Calculated properties

Si2H6 adsorbed on the Cl-precovered (6.9 nm⁻²), Ni/Si-terminated NiSi(111) surface, surface cell area 1.16 nm²; rev-vdW-DF2; Bader charge on the adsorbate (net): 0.16 e; adsorbate-induced work function change: -0.42 eV; highest-frequency harmonic mode of the adsorbate: 2191 1/cm
Si-Si bond cleavage in Si(SiH3)3-SiH3 (a cluster model of silicon) by OH⁻ in aqueous solution, microsolvated by 3 extra waters, 1 mol/L etchant, associative route; ωB97M-V/SMD//B3LYP-D4 (remark: this method missed its lab check); gas-phase electronic energy component of the Gibbs free energy of activation at 25 °C: -65.7 kJ mol⁻¹; ΔΔG‡_solv (continuum model, 25 °C): 72.0 kJ mol⁻¹; zero-point energy contribution to the Gibbs free energy of activation at 25 °C: -2.2 kJ mol⁻¹; thermal enthalpy term ΔH‡_therm of the Gibbs energy of activation at 25 °C: -0.5 kJ mol⁻¹; entropic contribution (−TΔS‡) to the Gibbs free energy of activation at 25 °C: 54.2 kJ mol⁻¹
beta-silicon nitride, substitutional Al on the Si site neighboring substitutional C on the Si site, total magnetization (μB): 1 for q = 0, 0 for q = -1, metastable minimum for q = -1; r²SCAN; mass-weighted structural difference ΔQ = (Σ m_i ΔR_i²)^½ between charge states 0 and -1: 1.25 amu^½ Å; largest atomic displacement between the 0 and -1 charge states: 0.15 angstrom
amorphous In-Ga-Zn oxide (In:Ga:Zn = 5:1:3), Zn atom (bonded to 3 O; to 5 O without the defect; 3.36 Å from the defect) at interstitial H (charge -1; as H on metal; nearest metals In at 1.8 Å, In at 1.9 Å, Zn at 2.8 Å, Ga at 2.9 Å and Zn at 3.2 Å); r²SCAN (remark: not checked against measurements; a learned potential made the glass; usually not the lowest form at this charge; without the cell's charged background, about 0.2 eV higher per unit of positive charge; with the core hole its sign may differ); initial-state chemical shift of the Zn 1s binding energy from its mean in the defect-free film: 0.70 eV; initial-state contribution to the Zn 1s binding energy shift, referenced to the same atom with no defect present: 0.74 eV
ferroelectric lithium niobate, substitutional vanadium on the Li site, Δμ_i = 0 for all elements, relative to the elemental phases; HSE06 (remark: a hybrid suits this metal reservoir poorly; not checked against measurements); formation energy in the -1 charge state with the Fermi level at the valence band maximum: 5.50 eV; formation energy in the -2 charge state with the Fermi level at the valence band maximum: 10.29 eV
an O vacancy holding one H in amorphous SnO2, charge +1, with H bonded to Sn at 1.77 Å, Sn at 2.06 Å, and 2.63 Å from the nearest O; r²SCAN (remark: a learned potential made the glass; this method's wavenumbers just missed their lab check); largest harmonic wavenumber of the hydrogen vibrations: 1692 1/cm; Bader atomic charge of H: -0.39 e
the reaction Cu(acac)2(g) + Zn(C2H5)2(g) → Cu(s) + Zn(g) + Hacac(g) + CH3C(CH2)OH(g) + CH2CO(g) + 2 C2H4(g), Hacac: acetylacetone (enol), acac: acetylacetonate; r2SCAN+rVV10//rev-vdW-DF2 (remark: this method missed its lab check, putting depositions too far uphill); ΔE_el for the reaction: 3.65 eV; Gibbs free energy change at 200 °C for gaseous reactants and products each at 1 bar: 0.61 eV; Gibbs free energy change at 300 °C for gaseous reactants and products each at 1 bar: 0.03 eV; Gibbs free energy change at 400 °C for gaseous reactants and products each at 1 bar: -0.54 eV
the reaction Al(C2H5)* + H* → Al* + C2H6* on Al-terminated D023-ZrAl3(110); optB88-vdW//rev-vdW-DF2 (remark: the same calculation in rev-vdW-DF2 missed its lab check); activation barrier with respect to the separately adsorbed reactants: 1.84 eV
[Ce(C2H6O2)(H2O)6]³⁺(aq), distorted square antiprismatic, doublet, ligand bound by 2 alcohol OH, protonated at coordinated alcohol O ×2; ligand, in any protonation state: ethylene glycol; B3LYP-D4/C-PCM with no outer waters; highest vibrational wavenumber in the harmonic approximation: 3837 1/cm
abstraction reaction Si(CH3)4 + Br → Si(CH2)(CH3)3 + HBr in the gas phase; ωB97X-D3(BJ); bond length r(C–H) (reactant 1, reacting bond): 1.10 angstrom; Mayer bond order of the reacting C-H bond in the first reactant: 0.93; net atomic charge on the first reactant's reaction-site C from Hirshfeld population analysis: -0.24 e
amorphous oxide with a metal composition of In:Ga:Zn = 5:1:6, O atom (bonded to 1 Ga and 2 Zn; 3.20 Å from the defect) at interstitial H (charge +1; as a hydroxyl; nearest metals Ga at 2.6 Å, In at 2.7 Å, In at 2.8 Å, In at 2.9 Å and Zn at 3.3 Å); r²SCAN (remark: not checked against measurements; a learned potential made the glass; without the cell's charged background, about 0.2 eV higher per unit of positive charge; with the core hole its sign may differ); initial-state chemical shift of the O 1s binding energy from its mean in the defect-free film: -0.12 eV; initial-state contribution to the O 1s binding energy shift, referenced to the same atom with no defect present: 0.06 eV
interfacial O vacancy in the SiO2/Si(001) model 3, layer: amorphous SiO2, distance from interface 1: 5.6 Å, bonded atoms: 2 Si; HISS (remark: one site in one model; includes a wider rearrangement of the stack; not converged with the cell's size; the same calculation in HSE06 missed its lab check); U_eff (q = +1): -2.67 eV